{"compound": "Ni2HfGe2", "space_group": "I4/mmm", "method": "r2SCAN", "density ρ [g/cm3]": 10.14, "mean nearest-neighbour (NN) spacing [Å]": 2.430, "length of lattice vector a [Å]": 3.813, "length of lattice vector c [Å]": 9.933, "average nearest-neighbor distance at the 16-coordinate Hf site [Å]": 3.040}
{"compound": "Ti4CP2N", "space_group": "P-3m1", "method": "r2SCAN", "density ρ [g/cm3]": 4.689, "mean nearest-neighbour (NN) spacing [Å]": 2.240, "length of lattice vector a [Å]": 3.174, "length of lattice vector c [Å]": 11.34, "average nearest-neighbor distance at the 12-coordinate P site [Å]": 2.836}
{"compound": "trigonal In7Sb2", "space_group": "P-31m", "method": "PBEsol", "density ρ [g/cm3]": 7.429, "mean nearest-neighbour (NN) spacing [Å]": 3.241, "length of lattice vector a [Å]": 5.622, "length of lattice vector c [Å]": 8.551, "average nearest-neighbor distance at the 12-coordinate Sb site [Å]": 3.321}
{"compound": "cubic BiAuBa2", "space_group": "Fm-3m", "method": "HSE06", "density ρ [g/cm3]": 7.725, "mean nearest-neighbour (NN) spacing [Å]": 3.622, "length of lattice vector a [Å]": 8.365, "average nearest-neighbor distance at the 8-coordinate Bi site [Å]": 3.622}